We ran DFT-HSE06 on triclinic NaBi3V2O10 (space group P1) and found that its calculated least direct gap is 4.03 eV, its calculated band gap with spin-orbit coupling is 3.59 eV and its calculated least direct gap with spin-orbit coupling is 3.62 eV. When CuZnP2O7 (space group P-1) is calculated with DFT-r2SCAN, the elastic constant (C45) is 5.7 GPa, the elastic constant (C46) is 8.4 GPa and the elastic constant (C56) is 3.5 GPa. When orthorhombic Ta3Mo13 (space group Amm2) is calculated with DFT-r2SCAN, the elastic constant (C11) is 409 GPa, the elastic constant (C12) is 157 GPa, the elastic constant (C13) is 216 GPa, the elastic constant (C22) is 470 GPa, the elastic constant (C23) is 155 GPa and the elastic constant (C33) is 411 GPa. We ran r²SCAN+rVV10 on tetragonal Cu2ScSb2O4Se2 (space group I4/mmm) and found that its width of hyperbolic range is 0.55 eV and its mean interband ε2 from 800 to 2500 nm is 6.6. When orthorhombic Zn4In (space group Cmcm) is calculated with DFT-r2SCAN, the unscreened plasma energy of free electrons is 8.85 eV, the least unscreened plasma energy over polarisations is 7.84 eV, the lowest plasmon is 11.61 eV, the plasmonic quality −ε1/ε2 at 633 nm is 1.5, the sunlight absorbed by an opaque piece is 13 % and the daylight through a 10 nm film is 11 %. When monoclinic AgAsO3 (space group C2/c) is calculated with DFT-r2SCAN, the hole mass (at 13° from the normal to the bc plane) is 2.0 m_e, the hole mass (along b) is 3.2 m_e and the hole mass (at 13° from c) is 20 m_e. We ran r²SCAN+rVV10 on orthorhombic NaTlSrI4 (space group Imma) and found that its nearest neighbours (Na–I) is 3.14 Å, its nearest neighbours (Sr–I) is 3.21 Å and its nearest neighbours (Tl–I) is 3.39 Å. We ran r²SCAN+U on monoclinic Pr2CoTiO6 (space group P2_1/c) and found that its formation energy is -3.2 eV/atom. When monoclinic Na2LaPuSe4 (space group P2/m) is calculated with r²SCAN+rVV10, the electrons per atom (filled shells, La 5d) is 1.8, the electrons per atom (filled shells, La 4f) is 0.2, the band centre from the valence band top (filled shells, La 4f) is -1.63 eV, the electrons per atom (filled shells, Pu 6d) is 2.0, the electrons per atom (filled shells, Pu 5f) is 5.3 and the band centre from the valence band top (filled shells, Pu 5f) is -0.53 eV. When orthorhombic PbCuHgO4 (space group Imma) is calculated with r²SCAN+U, the magnetic moment is 0.0 μB/atom. When tetragonal Li2InAlTe4 (space group I-4) is calculated with r²SCAN+rVV10, the bulk modulus is 30 GPa. When trigonal La2Al7 (space group P-3m1) is calculated with DFT-r2SCAN, the mean Bader charge (La) is 1.20 e and the mean Bader charge (Al) is -0.34 e.